Calculated properties

Q: What does PET-MAD-S 1.6 (machine-learned potential) give for ordered In0.5Al0.25Ga0.25As0.75Sb0.25 (Amm2) (Amm2 configuration, 100% heteroatomic pairs)?
A: The longitudinal speed of sound in a polycrystal is 4.291 km/s, the transverse speed of sound in a polycrystal is 2.391 km/s and the elastic Debye temperature is 264.1 K.

Task: estimate the optB88-vdW result for ordered CdSe0.5Te0.5 (P-4m2) ((001) biaxial strain, ε_∥ = +3%, ε_⊥ = 0).
Answer: lowest optical phonon at the zone centre (negative if imaginary) 34.49 cm⁻¹

Task: estimate the PBE result for ordered In0.5Al0.5P (P-4m2).
Answer: volume 23.7 Å³/atom

Q: What does PBEsol give for CdTaVO6 (P-1)?
A: The energy of formation is -2.27 eV/atom.

Task: estimate the SevenNet-0 (machine-learned potential) result for Bi2O2Se (I4/mmm) ((110)-plane biaxial strain: +0.8%).
Answer: energy relative to the unstrained cell 1.065 meV/atom and mean in-plane stress, positive in tension 1.105 GPa

Task: estimate the HSE06@PBE result for scotlandite (PbSO3).
Answer: computed smallest direct gap 4.433 eV

Q: What does PBE give for Al2GaP3 (Imm2)?
A: The density is 2.870 g/cm³, the mean distance to the nearest neighbour is 2.384 Å, the lattice constant a is 3.896 Å, the lattice constant b is 11.69 Å, the lattice constant c is 5.505 Å and the mean distance from the P site to its 4 nearest neighbours is 2.385 Å.

Q: What does r2SCAN give for Nb2TiN3 (P4/mmm)?
A: The computed band gap is 0.00 eV.